Simulation summary

ordered CoGa0.8Al0.2 (P4/mmm) / r2SCAN meta-GGA / DOS within ~0.2 eV of EF 0.546 states/eV per atom
TiSn2TaS8 (P2/m), 2D sheet, 3 layers / rVV10 (remark: doubtful: the cells may differ in a second way, such as a distortion that only some of them made, so their differences needn't come from the stated change) / DOS within ~0.2 eV of EF 0.201 states/eV per atom
TiTaGe(001) surface (I4/mmm), 7.1 Å film / MGGAC / DOS within ~0.2 eV of EF 0.690 states/eV per atom
Ti4TaAl5(110) surface (P4/mmm), 4.0 Å film / HISS / DOS within ~0.2 eV of EF 0.765 states/eV per atom
Cu8P(100) surface (I4/mmm), 11.3 Å film / r2SCAN+D3(BJ) / DOS within ~0.2 eV of EF 0.316 states/eV per atom
NbRuP (Pnma), (001) surface, 10.7 Å film / BEEF-vdW / DOS within ~0.2 eV of EF 0.652 states/eV per atom
ordered Ag2Te0.5Se2.5(110) surface (I4/m), 18.5 Å film / GGA-PBEsol / DOS within ~0.2 eV of EF 0.461 states/eV per atom
Pd2Zn5, (100) surface slab, about 13 Å thick, with Hg for the outermost Zn / GGA-PBEsol / DOS within ~0.2 eV of EF 0.353 states/eV per atom
Ru3Co2Ni2(0001) surface (R-3m), 14.3 Å film / r2SCAN meta-GGA / DOS within ~0.2 eV of EF 1.096 states/eV per atom / spin polarization near EF -2.04 % / highest spin moment of any atom 1.989 Bohr magnetons
ZrInSb2 (Amm2) / AM05 / DOS within ~0.2 eV of EF 0.323 states/eV per atom / average Fermi velocity 6.877 10⁵ m/s
Sc2HfCu, (110) surface slab, about 9 Å thick (on the ordered crystal's own axes), with Mn for the outermost Cu / HISS / DOS within ~0.2 eV of EF 0.620 states/eV per atom / spin polarization near EF 20.11 % / highest spin moment of any atom 4.476 Bohr magnetons
HfZrCoNi (Amm2) / mBEEF / DOS within ~0.2 eV of EF 0.804 states/eV per atom / average Fermi velocity 2.891 10⁵ m/s
Zr3Co2PtAl3(10-10) surface (P-62m), 6.0 Å film / GGA-PBEsol / DOS within ~0.2 eV of EF 1.098 states/eV per atom
Pd6AlSn2 (P-62m), (10-10) surface, 12.1 Å film / SG4 / DOS within ~0.2 eV of EF 0.361 states/eV per atom
YRhZn, (10-10) surface slab, about 12 Å thick (on the ordered crystal's own axes) / HSE06 hybrid DFT / DOS within ~0.2 eV of EF 0.300 states/eV per atom
TiIrCoSi(110) surface (F-43m), 4.2 Å film / r2SCAN meta-GGA (remark: not the ground state) / DOS within ~0.2 eV of EF 0.612 states/eV per atom / spin polarization near EF 16.32 % / highest spin moment of any atom 1.254 Bohr magnetons